At the PBE+D3(BJ) level, Al4 Li5(10-10) surface [P-3m1, #164] (7.7 Å thin film) shows a workfunction of 3.37 eV. At the HSE06 level, FeSi-type RuSi(001) surface [P2_13, #198] (7.1 Å thin film) shows a workfunction of 4.73 eV.